First-principles data

According to DFT-HSE06, a S-for-O substitution neighboring the O self-interstitial in alpha-quartz SiO2 (in its lowest form at each charge) (remark: the supercell may bias an open shell's anisotropy; not checked against measurements) has a change in formation energy at a hydrostatic volume change of -1.5% (charge +1, Fermi level at the valence band top) of 109 meV, a change in formation energy at a hydrostatic volume change of +1.5% (charge +1, Fermi level at the valence band top) of -99 meV, a change in formation energy at -2% biaxial strain in the (001) plane (charge +1, Fermi level at the valence band top) of 280 meV, a change in formation energy at +2% biaxial strain in the (001) plane (charge +1, Fermi level at the valence band top) of -237 meV, a change in formation energy at -1% strain under uniaxial stress along [100] in the most favourable orientation (charge +1, Fermi level at the valence band top) of 34 meV and a change in formation energy at +1% strain under uniaxial stress along [100] in the most favourable orientation (charge +1, Fermi level at the valence band top) of -105 meV.

According to DD-PBE0 on HSE06 geometries, an O-for-N substitution neighboring an O-for-N substitution in h-BN (at the measured lattice, charge -1, spin 1/2, about C1 symmetry, nucleus: O with 2 B at 1.37 Å, part of the defect, 2.56 Å from the atom with the most spin) has an isotropic ¹⁷O hyperfine coupling a of -4.06 MHz, an axial ¹⁷O hyperfine coupling b (A∥ = a + 2b) of -0.69 MHz and a net spin on the atom (in its Voronoi cell) of 0.008 electrons.

At the HISS level, interstitial H near the interface of SiO2 on the polar faces of Al0.25Ga0.75N (2.6 Å into the Al0.25Ga0.75N from interface 2, the N face, (000-1), of Al0.25Ga0.75N against SiO2, bonded to 1 N at charge +1, bonded to 3 Al at charge -1) (remark: one site in one model; a metastable level in HSE06; the H stays a proton, with its electrons on the stack's own atoms; its depth differs with its charge; the same calculation in HSE06 missed its lab check) shows a transition level above valence band of Al0.25Ga0.75N (0/-1) of 2.76 eV.

According to r2SCAN on HSE06 geometries, a N-for-O substitution neighboring an O vacancy in MgO [#225] (charge 0, spin 1/2, about C2v symmetry, nucleus: N with 6 Mg at 2.04 to 2.09 Å, part of the defect, 4.74 Å from the atom with the most spin) (remark: in a test radical the isotropic part was over 25% off the all-electron value) has an isotropic ¹⁴N hyperfine coupling a of 9.52 MHz and an axial ¹⁴N hyperfine coupling b (A∥ = a + 2b) of 3.22 MHz.

According to DFT-HSE06, a Pd-for-Zn substitution in ordered Mg0.5Zn0.5O [#26] (an ordered alloy) has a distance from the Pd atom to its nearest neighbour, O (charge -1) of 2.12 Å and a displacement of the Pd atom from the lattice site (charge -1) of 0.50 Å.

According to DFT-r2SCAN, Zn at the Σ9 (114)[1-10] symmetric tilt grain boundary in fcc Rh (substituting for Rh on the boundary plane, one solute atom per 1.23 nm²) (remark: this method missed its lab check) has a segregation energy from a substitutional site in bulk Rh (negative if bound) of -0.23 eV.

At the HISS level, Hf-site In near the a-HfO2/a-In3GaZn2O8 interface (2.1 Å into the amorphous HfO2 from interface 2, at a site bonded to 7 O) (remark: one site in one model; a metastable level in HSE06; the same calculation in HSE06 missed its lab check) shows a transition level above valence band of amorphous In3GaZn2O8 (0/-1) of 1.06 eV.

At the HSE06 on r2SCAN geometries level, an In atom (neighbours O at 2.13, 2.15, 2.16 and 2.32 Å; H at 1.75 Å; nearest metal Ga at 3.00 Å; 1.75 Å from the defect) at an O vacancy holding one H (charge -1; as H on metal; the missing O was bonded to 1 In, 1 Ga and 1 Zn; nearest metals Ga at 1.5 Å, Zn at 1.7 Å, In at 2.3 Å, Zn at 3.0 Å and Zn at 3.3 Å) in low-density a-InGaZnO4 (ρ = 5.24 g/cm³) (remark: such values missed their lab check, which had only other elements; a learned potential made the glass; it may ionize in a larger cell; metals trap two of the electrons, and in HSE06 such forms are almost never as stable as charge +1) shows a quadrupole coupling C_Q of ¹¹⁵In of -218 MHz and a field-gradient asymmetry η of 0.42.

According to RPBE-D3//r2SCAN+rVV10, Ta(NtBu)(NEt2)3 adsorbed on chlorinated rutile TiO2(110), with 2.6 terminal Cl and 2.6 bridging Cl per nm² (coverage 0.44 per nm², intact) (remark: not checked against measurements; its spin isn't that in which it was relaxed; the gap nearly closes, so it's sensitive to the cell and method; depends on the slab's thickness) has an adsorption energy (negative if bound) of -1.56 eV.

According to DFT-r2SCAN, an O atom (bonded to 1 Ga and 2 Zn; to 1 Ga and 3 Zn without the defect; 1.69 Å from the defect) at interstitial H (charge +1; as a hydroxyl; nearest metals Zn at 2.2 Å, Ga at 2.3 Å, Zn at 2.4 Å, Zn at 2.6 Å and Ga at 2.6 Å) in amorphous Ga-Zn-O with Ga:Zn = 1:1 (remark: not checked against measurements; a learned potential made the glass; without the cell's charged background, about 0.2 eV higher per unit of positive charge; with the core hole its sign may differ) has an initial-state O 1s binding-energy shift (relative to its element's mean in the defect-free film) of -0.08 eV and an initial-state O 1s binding-energy shift (relative to the same atom without the defect) of 0.01 eV.

At the DFT-r2SCAN level, an O atom (bonded to 4 Zn; 3.87 Å from the defect) at an O vacancy with one H 2.1 Å away (charge +1; as H on metal; the missing O was bonded to 3 Ga; the metals nearest to the vacant site are Ga at 1.9 Å, Ga at 2.2 Å, Ga at 2.4 Å, Zn at 2.6 Å and Zn at 2.7 Å) in amorphous Ga-Zn-O with Ga:Zn = 1:2 (remark: not checked against measurements; a learned potential made the glass; without the cell's charged background, about 0.2 eV higher per unit of positive charge; with the core hole its sign may differ) shows an initial-state O 1s binding-energy shift (relative to its element's mean in the defect-free film) of 0.05 eV and an initial-state O 1s binding-energy shift (relative to the same atom without the defect) of 0.01 eV.

At the CCSD(T)//ωB97X-D3(BJ) level, the gas-phase dissociative electron attachment e⁻ + SiF3(OSiMe3) → SiF2(OSiMe3) + F⁻ (remark: not checked against measurements) shows a thermochemical threshold energy at 0 K of 3.78 eV.

At the DFT-r2SCAN level, a Ga atom (bonded to 4 O; to 5 O without the defect; 3.08 Å from the defect) at interstitial H (charge +1; as a hydroxyl; nearest metals Zn at 2.4 Å, Ga at 2.4 Å, In at 2.4 Å, Zn at 2.6 Å and In at 2.7 Å) in a-In–Ga–Zn–O with cation ratio In:Ga:Zn = 2:1:3 (remark: such values missed their lab check; a learned potential made the glass; includes a lasting rearrangement of the glass) shows a quadrupole coupling C_Q of ⁷¹Ga of 15.2 MHz and a field-gradient asymmetry η of 0.28.

At the r2SCAN+rVV10 level, the reaction Si-CH3 + CH3OH → Si-OCH3 + CH4 of one molecule with one Si-CH3 bond in Si22C22O33H66 supercell representing low-k OSG (SiCOH) with one terminal methyl per Si (at one 1.86 Å bond picked as typical, with the attacked Si bonded to 2 O and 2 C, and the leaving C to 3 H and 1 Si at angles of 110°, 111° and 112° to the bond, before the molecule comes) (remark: the glass is a bond-switching model) shows a Bader charge of the attacked Si of 3.04 e and a Bader charge of the leaving C of -0.75 e.

According to LAK on r2SCAN geometries, an O atom (bonded to 1 Ga and 2 Zn; 3.84 Å from the defect) at an O vacancy holding two H (charge +2; as one H on metal and a hydroxyl; the missing O was bonded to 2 Ga and 1 Zn; nearest metals Ga at 1.7 Å, Zn at 2.0 Å, Ga at 2.9 Å, Zn at 3.0 Å and Ga at 3.3 Å) in amorphous Ga-Zn oxide (Ga:Zn = 1:5) (remark: such values missed their lab check; a learned potential made the glass) has a quadrupole coupling C_Q of ¹⁷O of 4.43 MHz.

At the DFT-HSE06 level, an In-for-Sn substitution neighboring an In-for-Sn substitution in rutile SnO2 (charge 0, spin 1, about Cs symmetry, nucleus: Sn with 6 O at 2.01 to 2.18 Å, 3.96 Å from the atom with the most spin) shows a net spin on the atom (in its Voronoi cell) of -0.006 electrons, a net s spin on the atom (in its PAW sphere) of -0.003 electrons, a net p spin on the atom (in its PAW sphere) of -0.006 electrons, a net d spin on the atom (in its PAW sphere) of -0.003 electrons and a net f spin on the atom (in its PAW sphere) of 0.001 electrons.

At the HSE06 at r2SCAN's lattice level, a N antisite on the Ga site in hexagonal GaN (charge +3, Cs symmetry, local vibrational mode: the highest of 6, mainly a stretch of N-N) shows a harmonic wavenumber of 1241 cm-1.

According to RPBE//rev-vdW-DF2, the elementary step SiH3CH3* → SiH2CH3* + H* on the Si-terminated (110) surface of Mo3Si at a preadsorbed Si coverage of 17.7 nm⁻² (1.35 nm² cell) (remark: the search may have missed a lower arrangement of the layer) has an energy of the transition state relative to the gas-phase reactant of 0.97 eV.

According to LAK on r2SCAN geometries, an O atom (bonded to 1 In and 2 Ga; 2.80 Å from the defect) at an O vacancy (charge +2; the missing O was bonded to 3 In and 1 Ga; nearest metals In at 2.3 Å, Ga at 2.4 Å, In at 2.5 Å, In at 3.2 Å and Ga at 3.5 Å) in amorphous In-Ga-O with In:Ga = 2:1 (remark: such values missed their lab check; a learned potential made the glass) has a quadrupole coupling C_Q of ¹⁷O of 4.11 MHz.

According to PBEsol on r2SCAN geometries, W migration by the vacancy mechanism in Mo3Al [Pm-3n] (on Mo's site, paired with a vacancy of Mo) (remark: not checked against measurements) has a solute-vacancy binding energy (positive if they attract) of 0.01 eV.

According to PBEsol + harmonic transition-state theory on rescaled r2SCAN geometries and vibrations, interstitial P (P_i) diffusion in Ta [#229] (remark: not checked against measurements; most of the impurity would be trapped at vacancies, so a measured diffusivity would be lower) has a log10 of the diffusivity in m²/s (100 °C) of -19.0, a log10 of the diffusivity in m²/s (400 °C) of -13.3, a log10 of the diffusivity in m²/s (800 °C) of -10.6, an activation energy of diffusion (Arrhenius slope at 400 °C) of 0.96 eV and a log10 of the diffusion prefactor D0 in m²/s (400 °C) of -6.1.

At the DFT-r2SCAN level, an Al-for-C substitution in 4H-SiC (on the quasi-cubic site of C, net spin 0 μB at charge +5 and 1 μB at charge +4) (remark: it has rearranged away from the named sites; an unsure charge correction; one charge would lose its carrier to a band; such values missed their lab check) shows a relaxation energy (charge +5, from the geometry of charge +4) of 0.40 eV, a Huang Rhys factor (charge +5, from the geometry of charge +4) of 7.0, an effective phonon energy (charge +5, along the +5/+4 configuration coordinate) of 49 meV, a relaxation energy (charge +4, from the geometry of charge +5) of 0.41 eV, a Huang Rhys factor (charge +4, from the geometry of charge +5) of 7.1 and an effective phonon energy (charge +4, along the +5/+4 configuration coordinate) of 50 meV.

According to r2SCAN-D4//ωB97X-D3(BJ), an intermediate of the gas-phase ligand exchange Ti(CH3)2Cp2 + AlH3 → TiH(CH3)2Cp + AlH2Cp (singlet, with both the old and the new bonds) (remark: not checked against measurements) has an enthalpy at 298 K relative to the separated reactants of -17.9 kJ/mol.

According to LAK on r2SCAN geometries, an O atom (bonded to 4 In at 2.11 to 2.28 Å) in amorphous In-Zn-O with In:Zn = 5:1 (defect-free, quenched sample 5) (remark: such values missed their lab check; a learned potential made the glass) has a quadrupole coupling C_Q of ¹⁷O of 1.70 MHz.

According to DFT-HSE06, Rh on Si's site in HfSiO4 [I41/amd] (remark: less sure for a partly filled d or f shell; a charge may not be stable; the host's gap may be too narrow) has a transition level above valence band (-2/-3) of 5.79 eV, a transition level below conduction band (-2/-3) of 1.46 eV, a transition level above valence band (-3/-4) of 5.84 eV and a transition level below conduction band (-3/-4) of 1.41 eV.

At the RPBE//rev-vdW-DF2 level, the reaction Rh(CO)2* → Rh(CO)* + CO* on the Al/Rh termination of RhAl(110) precovered by Al(CH3) at 5.9 per nm² (1.01 nm² cell) (remark: the layer rearranges into a higher form than its reference, and a lower one may exist; the saddle has no imaginary mode on a rigid slab) shows a reverse activation barrier from the separately adsorbed products of 1.33 eV.

At the r2SCAN+rVV10 level, a slab model of the tetragonal ZrO2 (101) surface (P42/nmc, free-standing, 6 cation layers) (indexed on a 3.6 × 3.6 × 5.2 Å cell, 1×2 cell, bare, doped with 2 Al for Zr and 1 O vacancy per 91 Å² cell, dopants in the middle layers) (remark: not checked against measurements; the k-mesh can miss a band edge) shows an ionisation energy (face with the higher vacuum level) of 7.33 eV, an ionisation energy (face with the lower vacuum level) of 7.07 eV, an electron affinity (face with the higher vacuum level) of 3.11 eV, an electron affinity (face with the lower vacuum level) of 2.84 eV and a theoretical band gap (counting any surface states) of 4.22 eV.

According to HSE06 on r2SCAN geometries, an O atom (bonded to 2 Ga and 1 Zn; 3.25 Å from the defect) at an O vacancy (charge 0; the missing O was bonded to 2 Ga and 1 Zn; nearest metals Ga at 1.6 Å, Ga at 1.9 Å, Zn at 2.6 Å, Ga at 3.0 Å and Ga at 3.1 Å) in a-In–Ga–Zn–O with cation ratio In:Ga:Zn = 1:2:1 (remark: such values missed their lab check; a learned potential made the glass) has a quadrupole coupling C_Q of ¹⁷O of 5.49 MHz.

According to PBEsol on r2SCAN geometries, the recoil ejection of HCl from the surface of hydroxylated monoclinic HfO2(-111), with 2.3 terminal OH and 2.3 bridging OH per nm², then modified (added HCl: 6.1 per nm²) (kick along the outward normal to the group HCl as a whole, which has no covalent bonds to the surface and whose Cl is outermost, 1.31 nm² cell at 0 K) (remark: not checked against measurements) has a frozen-atom removal energy (to take neutral HCl far away with every atom frozen) of 0.40 eV.

According to r2SCAN on HSE06 geometries, a Pd-for-Al substitution in wurtzite AlN [#186] (charge +2, spin 1/2, about Cs symmetry, nucleus: Al with 4 N at 1.87 to 1.96 Å, 3.21 Å from the atom with the most spin, mean of 2 alike) has a quadrupole coupling eQVzz/h of ²⁷Al of 5.91 MHz and a net spin on the atom (in its Voronoi cell) of 0.003 electrons.

According to PBEsol on r2SCAN geometries, an Zn atom dissolved interstitially in amorphous Cu50Zr50 (relaxed from the largest voids, mean over sites) (remark: not checked against measurements; a learned potential made the glass) has a solution energy (against bulk Zn) of 0.01 eV.

At the DFT-PBEsol level, interstitial Cu at the Σ13 (510)[001] symmetric tilt grain boundary in rock-salt TiN (one solute atom per 0.91 nm²) (remark: not checked against measurements) shows a Rice-Wang change in the work of separation per solute atom (negative if embrittling) (solute at its most stable site on either fracture surface) of 0.55 eV.